Simulation summary

formula; symmetry; method; remark; result
Nb4VSi3; I4/mcm; DFT (r2SCAN); the magnetic order is undecided; "largest atomic moment 0.40 μB; magnetisation 0.00 T; size of the spin polarisation at Fermi level 0.00 %; lead of parallel spins over the best other order -1 meV per magnetic atom"
trigonal ordered ZrTe₀.₅S₁.₅; P-3m1; the study of doping limits (r2SCAN+rVV10, against HSE06's band edges); -; "p-type doping limit above the valence-band top 0.54 eV; n-type doping limit below the conduction-band bottom -1.00 eV"
triclinic O₁₂P₂SiTeTi; P-1; r2SCAN+U+rVV10; -; magnetic moment 0.00 μB per atom
monoclinic B₅MgO₁₀Y; P2₁/c; DFT (r2SCAN); -; formation energy -2.91 eV per atom
tetragonal N₄TaZr₃; P4/mmm; DFT (PBEsol); -; formation energy -1.71 eV per atom
AlCr2VO6; R3; DFT (r2SCAN); -; formation energy -2.68 eV per atom
monoclinic Cd₃Na₂O₆Sn; C2/m; DFT (r2SCAN); -; computed band gap 1.37 eV
trigonal B₄C₁₅HfTa₁₆; P-3m1; DFT (r2SCAN); -; "density 14.04 g/cm³; energy above competing phases 10 meV/atom; cohesive energy 8.29 eV/atom; states at Fermi level 0.28 per eV per atom"